Calculated properties

Within LAK on r²SCAN geometries, a Ga atom (bonded to 4 O; 3.75 Å from the defect) at an O vacancy (charge 0; the missing O was bonded to 3 Ga; nearest metals Ga at 1.6 Å, Ga at 1.6 Å, Ga at 2.9 Å, Zn at 3.7 Å and Ga at 3.7 Å) in amorphous Ga-Zn oxide (Ga:Zn = 5:1) (remark: such values missed their lab check; a learned potential made the glass) is found to have a ⁷¹Ga quadrupole coupling C_Q (eQV_zz/h) of 19.5 MHz. A Ga atom (bonded to 4 O; 2.84 Å from the defect) at interstitial H (charge -1; as a hydroxyl; nearest metals Ga at 2.4 Å, Ga at 2.6 Å, Ga at 2.8 Å, Ga at 2.8 Å and Ga at 2.9 Å) in Ga₂O₃ in the amorphous state was studied in DFT-r2SCAN (remark: such values missed their lab check; a learned potential made the glass; metals trap two of the electrons; the sign means little, as η is near 1), where its ⁷¹Ga quadrupole coupling C_Q (eQV_zz/h) equals 18.5 MHz and its η (EFG) equals 0.90. A Ga atom (bonded to 4 O; 3.99 Å from the defect) at an O vacancy (charge 0; the missing O was bonded to 2 Ga and 1 Zn; nearest metals Ga at 1.5 Å, Ga at 1.6 Å, Zn at 3.3 Å, Ga at 3.3 Å and Ga at 3.5 Å) in amorphous Ga-Zn oxide (Ga:Zn = 2:1) was studied in HSE06 on r²SCAN geometries (remark: such values missed their lab check; a learned potential made the glass), where its ⁷¹Ga quadrupole coupling C_Q (eQV_zz/h) equals 20.5 MHz. A Ga atom (bonded to 4 O; 3.76 Å from the defect) at interstitial H (charge -1; as a hydroxyl; nearest metals Zn at 2.4 Å, Zn at 2.4 Å, Zn at 2.7 Å, Zn at 2.9 Å and Ga at 3.3 Å) in Ga-Zn-O in the amorphous phase (Ga:Zn at. ratio 1:2) was studied in HSE06 on r²SCAN geometries (remark: such values missed their lab check; a learned potential made the glass; metals trap two of the electrons, and in HSE06 such forms are almost never as stable as charge +1; includes a lasting rearrangement of the glass), where its ⁷¹Ga quadrupole coupling C_Q (eQV_zz/h) equals 9.8 MHz. Within HSE06 on r²SCAN geometries, a Ga atom (bonded to 4 O; 3.71 Å from the defect) at an O vacancy holding one H (charge +1; as H on metal; the missing O was bonded to 1 In, 2 Ga and 1 Zn; nearest metals Ga at 1.8 Å, In at 2.3 Å, Ga at 2.8 Å, Zn at 2.9 Å and Zn at 3.2 Å) in amorphous In-Ga-Zn-O (In:Ga:Zn = 1:4:1) (remark: such values missed their lab check; a learned potential made the glass) is found to have a ⁷¹Ga quadrupole coupling C_Q (eQV_zz/h) of 34.1 MHz. A Ga atom (neighbours O at 1.86, 1.91, 1.98, 2.00 and 2.14 Å; nearest metal Ga at 2.81 Å; 3.72 Å from the defect) at an O vacancy (charge +2; the missing O was bonded to 1 In and 2 Ga; nearest metals Ga at 1.8 Å, In at 2.1 Å, Ga at 2.6 Å, Ga at 3.2 Å and In at 3.3 Å) in amorphous In-Ga oxide (In:Ga = 1:2) was studied in LAK on r²SCAN geometries (remark: such values missed their lab check; a learned potential made the glass; includes a lasting rearrangement of the glass), where its ⁷¹Ga quadrupole coupling C_Q (eQV_zz/h) equals 13.4 MHz and its η (EFG) equals 0.47. A Ga atom (bonded to 5 O; to 4 O without the defect; 2.44 Å from the defect) at interstitial H (charge +1; as a hydroxyl; nearest metals Ga at 2.4 Å, Zn at 2.7 Å, Ga at 2.8 Å, Zn at 2.8 Å and Ga at 3.4 Å) in Ga-Zn-O in the amorphous phase (Ga:Zn at. ratio 1:1) was studied in HSE06 on r²SCAN geometries (remark: such values missed their lab check; a learned potential made the glass), where its ⁷¹Ga quadrupole coupling C_Q (eQV_zz/h) equals 20.0 MHz. A Ga atom (neighbours O at 1.79, 1.87, 1.87 and 2.00 Å; nearest metal In at 3.01 Å; 2.3 Å from the defect) at an O vacancy (charge +2; the missing O was bonded to 1 In and 3 Ga; nearest metals Ga at 2.2 Å, Ga at 2.3 Å, Ga at 2.3 Å, In at 2.7 Å and Ga at 3.0 Å) in In-Ga-O in the amorphous phase (In:Ga at. ratio 1:1) was studied in DFT-r2SCAN (remark: such values missed their lab check; a learned potential made the glass), where its ⁷¹Ga quadrupole coupling C_Q (eQV_zz/h) equals 35.8 MHz and its η (EFG) equals 0.59. Within r²SCAN with semicore states, a Ga atom (bonded to 5 O at 1.91 to 2.01 Å) in amorphous In-Ga-Zn-O (In:Ga:Zn = 3:2:1) (undefected host, quenched structure no. 5) (remark: such values missed their lab check; a learned potential made the glass) is found to have a ⁷¹Ga quadrupole coupling C_Q (eQV_zz/h) of 19.6 MHz. Within r²SCAN with semicore states, a Ga atom (bonded to 5 O at 1.86 to 1.99 Å) in In-Ga-O in the amorphous phase (In:Ga at. ratio 2:1) (undefected host, quenched structure no. 4) (remark: such values missed their lab check; a learned potential made the glass) is found to have a ⁷¹Ga quadrupole coupling C_Q (eQV_zz/h) of 11.1 MHz. A Ga atom (neighbours O at 1.89, 1.90, 1.94, 2.03, 2.14 and 2.35 Å; nearest metal Ga at 2.84 Å; 2.49 Å from the defect) at interstitial H (charge +1; as a hydroxyl; nearest metals Ga at 2.3 Å, Ga at 2.5 Å, Ga at 2.5 Å, Ga at 2.7 Å and Ga at 3.2 Å) in In-Ga-O in the amorphous phase (In:Ga at. ratio 1:5) was studied in LAK on r²SCAN geometries (remark: such values missed their lab check; a learned potential made the glass), where its ⁷¹Ga quadrupole coupling C_Q (eQV_zz/h) equals -26.4 MHz and its η (EFG) equals 0.42. Within HSE06 on r²SCAN geometries, a Ga atom (bonded to 4 O; 3.47 Å from the defect) at an O vacancy (charge 0; the missing O was bonded to 2 In and 1 Ga; nearest metals In at 1.3 Å, In at 1.8 Å, Ga at 2.9 Å, Zn at 3.3 Å and Zn at 3.5 Å) in amorphous In-Ga-Zn-O (In:Ga:Zn = 1:3:2) (remark: such values missed their lab check; a learned potential made the glass) is found to have a ⁷¹Ga quadrupole coupling C_Q (eQV_zz/h) of 10.0 MHz.